crystal & case & functional & remark & log10 of the net rate per site in s⁻¹, ignoring competing reactions (250 °C) & log10 of the net rate per site in s⁻¹, ignoring competing reactions (400 °C) & log10 of the net rate per site in s⁻¹, ignoring competing reactions (550 °C) \\
\hline
a-SiO$_{2}$ (4.1 OH/nm²) & reaction O-[C5H13O2Si]* + MoF6 → O-MoF5* + [C5H13O2Si]F at a full inhibitor layer of trimethoxy(propyl)silane (bound by Si(nPr)(OMe)3 + H* → SiC5H13O2* + CH4O; 2.8 per nm²), 1.45 nm² cell, gas at 10 Pa & transition-state theory on r²SCAN+rVV10 & not checked against measurements; an unconfirmed saddle; one patch of a glass that a learned potential made; the slab has a lower form; with estimated vibrations & -9.8 & -7.4 & -5.9 \\